Formula & Symmetry & Case & Method & Magnetization M [μB per atom] \\
\hline
MnPtZn2 & P4/mmm, #123 & 2.5 GPa & BEEF-vdW & 0.91 \\
Ni6ZnSn & P-6m2, #187 & - & r2SCAN & 0.21 \\
FeRh3 & P6_3/mmc, #194 & at the lattice parameters of NbRh3 & TM & 0.98 \\
Mn3AuN & P-4m2, #115 & - & PBEsol+SOC & 0.00 \\